NbW6Mo [P4/mmm], neutral Mo vacancy, 32-atom cell; EV93; density of electronic states g(E) within roughly 0.4 eV on either side of the Fermi level: 0.506 states/eV per atom